| crystal | space group | case | functional | remark | result |
|---|---|---|---|---|---|
| NO on the clean rutile SnO2(110) surface | - | molecular adsorption, coverage 0.78 nm⁻² | rev-vdW-DF2//r2SCAN+rVV10 | not checked against measurements; a self-trapped state could be lower; the gap nearly closes, so it's sensitive to the cell and method; depends on the slab's thickness | adsorption energy (negative if bound) -0.99 eV |
| cyclo-CH(CH3)CH2N(CH3)2SiHO_ads at the Ni(111) surface | - | - | rev-vdW-DF2 | - | C-O bond length within the adsorbate 1.42 Å; Si-O bond length within the adsorbate 1.68 Å |
| amorphous In-Ga-Zn oxide (In:Ga:Zn = 2:3:1) | - | O atom (bonded to 2 In and 1 Ga; to 3 In and 1 Ga without the defect; 2.07 Å from the defect) at an O vacancy (charge +2; the missing O was bonded to 3 In and 1 Ga; nearest metals In at 2.4 Å, In at 2.4 Å, In at 2.5 Å, Ga at 2.6 Å and Ga at 2.6 Å) | DFT (r2SCAN) | not checked against measurements; a learned potential made the glass; includes a lasting rearrangement of the glass; without the cell's charged background, about 0.2 eV higher per unit of positive charge; with the core hole its sign may differ | initial-state O 1s binding-energy shift (relative to its element's mean in the defect-free film) 0.28 eV; initial-state O 1s binding-energy shift (relative to the same atom without the defect) 0.35 eV |
| α-cristobalite SiO2(101) with 4.9 single silanols per nm² | - | gain peak (mostly the antisymmetric deformation of CH3 bonded to N) in the infrared difference spectrum (after less before, reacting groups only, field normal to the surface, 20 cm-1 line width) of the step O-SiMe3* + SiH(NMe2)3 → O-SiH(NMe2)2* + SiMe3(NMe2) (earlier: SiMe3(NMe2) binds at O-H and loses NMe2 as HNMe2), 1.6 nm² cell | r2SCAN+rVV10 | not checked against measurements; the product may have lower forms | infrared intensity gained (per cell, as that of one line of the same height) 9.4 km/mol |
| MgO | - | Li_Mg-Na_Mg associate, charge 0, spin 1, about C2v symmetry, nucleus: Li with 4 O at 1.96 to 2.11 Å, part of the defect, 2.4 Å from the atom with the most spin | hybrid DFT (HSE06) | HSE06, which gave the structure, may spread the hole too far | principal ⁷Li hyperfine value (smallest in size) -2.90 MHz; principal ⁷Li hyperfine value (middle in size) -3.81 MHz; principal ⁷Li hyperfine value (largest in size) -5.50 MHz |
| organosilica glass (SiCOH) with Si:CH3 = 3:1 (model composition Si30C10O55H30) | - | reaction Si-CH3 + H2S → Si-SH + CH4 of one molecule with one Si-CH3 bond, site selected for a low-lying product state, Si–C distance 1.84 Å, first shell of 3 O and 1 C for the attacked Si, 3 H and 1 Si for the leaving C, Si–C–neighbor angles 110°, 111°, 112° | r2SCAN+rVV10 | barely checked against measurements; the glass is a bond-switching model; probably about 0.2 eV too low, to judge by coupled cluster on molecules | transition-state energy (relative to the free gas and the empty glass) 2.19 eV; activation barrier (from the molecule's lowest state beside the bond) 2.63 eV |
| reactant complex of the gas-phase reaction MoCp2 + Si(OH)2(OSiH3)2 → MoH(OSi(OH)(OSiH3)2)Cp2 | - | triplet; second reactant: a molecular model of a geminal silanol; surface modeled: silica | PBE0-D3(BJ)//ωB97X-D3(BJ) | not checked against measurements | enthalpy at 298 K relative to the separated reactants -44.3 kJ/mol |
| Ir | Fm-3m | (111) cleavage through a layer of substitutional Y on Ir sites, 3.91 Y atoms/nm² (1 per 4 primitive surface cells), charge-neutral supercell, cleaved between atomic layers 2.22 Å apart | RPBE on rescaled r2SCAN geometries | not checked against measurements | change in the rigid work of separation per Y atom (from the pure crystal's) -0.55 eV; peak traction (in rigid separation, estimated at r2SCAN's peak opening) 31.9 GPa; relative change in the peak traction (from the pure crystal's, estimated at r2SCAN's peak opening) -14.6 % |
| product adduct in the gas-phase ligand-exchange reaction of HfHI3 with SiH4 to give HfH2I2 and SiH3I | - | spin singlet | PBE0-D3(BJ)//ωB97X-D3(BJ) | not checked against measurements | enthalpy at 298 K relative to the separated reactants 80.1 kJ/mol |
| InGaZnO4 with an amorphous structure | - | Zn atom (bonded to 4 O and 1 H; to 4 O without the defect; 2.01 Å from the defect) at an O vacancy holding one H (charge -1; as H on metal; the missing O was bonded to 1 Ga and 3 Zn; nearest metals Zn at 1.6 Å, Zn at 1.8 Å, Ga at 1.9 Å, Zn at 2.0 Å and In at 3.4 Å) | HSE06 on r2SCAN geometries | such values missed their lab check; a learned potential made the glass; metals trap two of the electrons, and in HSE06 such forms are almost never as stable as charge +1; the sign means little, as η is near 1 | quadrupole coupling C_Q of ⁶⁷Zn -21.5 MHz |
| CO* on rutile GeO2(110) fluorinated with 5.6 on-top and 5.6 bridging F per nm² | - | molecular adsorption, coverage 0.93 nm⁻² | rev-vdW-DF2//r2SCAN+rVV10 | not checked against measurements; depends on the slab's thickness | adsorption energy (negative if bound) -0.14 eV |
| gas-phase protolysis ScCp2Cl + HCl → ScCpCl2 + CpH | - | - | ωB97X-D3(BJ) | - | Sc-Cl distance (new bond in the first product) 2.30 Å; Sc-Cl Mayer bond order (new bond in the first product) 1.04; Hirshfeld charge on the Sc in the first product 0.54 e; H-C distance (new bond in the second product) 1.11 Å; H-C Mayer bond order (new bond in the second product) 0.92 |